Within B3LYP-D4/C-PCM with 12 explicit outer waters, Ti(C₂H₅NO₂)(OH)₃(H₂O)₂⁺ (aq) (octahedral, singlet, ligand bound by 1 carboxyl O, protonated at amine N; ligand, in any protonation state: glycinate) is found to have a ⟨r(Ti–O_carboxyl)⟩ of 2.056 Å, an average Ti–O(hydroxide) bond length of 1.832 Å, a mean Ti–O(water) bond distance of 2.338 Å, a count of donated hydrogen bonds to outer-sphere water of 8 and a number of H-bonds accepted from outer-shell waters of 4.

Within B3LYP-D4/C-PCM with 12 explicit outer waters, the water-solvated [Ti(C₃H₆NO₂)(OH)₃(H₂O)] complex (octahedral, singlet, ligand bound by 1 amine N and 1 carboxyl O; ligand, in any protonation state: L-alaninate) is found to have a ⟨r(Ti–O_carboxyl)⟩ of 2.032 Å, a mean titanium–amine nitrogen bond length of 2.246 Å, an average Ti–O(hydroxide) bond length of 1.848 Å, a mean Ti–O(water) bond distance of 2.266 Å, a count of donated hydrogen bonds to outer-sphere water of 5 and a number of H-bonds accepted from outer-shell waters of 6.